crystal; method; shortest Ag-C distance to the leaving ligand in the reactant [Å]; longest Ag-C distance to the leaving ligand in the reactant [Å]; total Wiberg-Mayer bond order to the leaving ligand; relaxed force constant of the bond that breaks [N/m]; Bader charge on the leaving ligand in the reactant [e]; electronic dissociation energy to unrelaxed fragments [kJ/mol]
gas-phase reaction AgCp → Ag + Cp; PBE0-D3(BJ); 2.159; 3.427; 0.88; 126; -0.37; 172